Simulation summary

Hf-Au-Ag compound HfAuAg (space group P4/nmm, tetragonal), gold-site gallium, site fraction 1/8 / r2SCAN meta-GGA / DOS near EF (about ±0.4 eV): 0.392 states/eV per atom
Zr-Rh-Pd-Au compound ZrRhPdAu (space group Pmmm, orthorhombic), neutral gold-on-palladium antisite, supercell size: 32 atoms / HSE06 hybrid DFT (remark: doubtful: the average over energy may be far from the value at the Fermi level itself, and can even change the other way) / DOS near EF (about ±0.4 eV): 0.403 states/eV per atom
yttrium chromium silver carbide Y2CrAgC (space group P4/mmm, tetragonal), neutral yttrium vacancy, supercell size: 30 atoms / DFT (PBEsol) / DOS near EF (about ±0.4 eV): 0.649 states/eV per atom / spin polarisation of the electronic states near the Fermi level: -11.28 % / total magnetic moment per cell: 13.48 Bohr magnetons / maximum spin magnetic moment on a single atom: 1.952 Bohr magnetons
Co-Au-Sn compound CoAuSn2 (space group P-3m1, trigonal) / optB86b-vdW / DOS near EF (about ±0.4 eV): 0.599 states/eV per atom
1T'-TaTe2 (space group C2/m) / r²SCAN+D3(BJ) / DOS near EF (about ±0.4 eV): 0.365 states/eV per atom
Fe-Ga-Al compound Fe6Ga2Al (space group C2/m, monoclinic), neutral aluminum-on-iron antisite (next to 1 Al, 9 Fe and 4 Ga), supercell size: 27 atoms / HISS (remark: doubtful: the cells may be in different spin or electronic states, so their differences needn't come from the stated change) / DOS near EF (about ±0.4 eV): 0.197 states/eV per atom / spin polarisation of the electronic states near the Fermi level: -0.12 % / total magnetic moment per cell: 45.47 Bohr magnetons / maximum spin magnetic moment on a single atom: 2.946 Bohr magnetons
Co-Pt-Ni compound Co2PtNi9 (space group P-3m1, trigonal) / HSE06 hybrid DFT / DOS near EF (about ±0.4 eV): 0.215 states/eV per atom / spin polarisation of the electronic states near the Fermi level: -7.45 % / maximum spin magnetic moment on a single atom: 2.154 Bohr magnetons / excess enthalpy over a mechanical mixture of Pm-3m PtNi3 and Pm-3m CoNi3: -74.50 meV/atom
Ta2CrFe3 (space group R-3m), neutral Cr vacancy, 24-atom cell / DFT (PBEsol) / DOS near EF (about ±0.4 eV): 1.267 states/eV per atom / spin polarisation of the electronic states near the Fermi level: -8.93 % / total magnetic moment per cell: 8.167 Bohr magnetons / maximum spin magnetic moment on a single atom: 0.976 Bohr magnetons
Mg-Rh-In compound Mg6RhIn2 (space group P31m, trigonal), indium-site aluminum, site fraction 1/12 / HSE12 (remark: doubtful) / DOS near EF (about ±0.4 eV): 0.301 states/eV per atom
Mg-Au-Ag compound Mg2Au3Ag4 (space group C2/m, monoclinic), neutral gold-on-magnesium antisite, supercell size: 36 atoms / r²SCAN+SOC / DOS near EF (about ±0.4 eV): 0.266 states/eV per atom
Ta-W-Mo compound Ta4WMo5 (space group P4/mmm, tetragonal) / SG4 / DOS near EF (about ±0.4 eV): 0.618 states/eV per atom
Rh-Pt-Pd compound RhPt4Pd7 (space group P-3m1, trigonal), palladium-site zinc (site 4 of 4), Zn doping level: 14.3% / DFT-LDA / DOS near EF (about ±0.4 eV): 1.407 states/eV per atom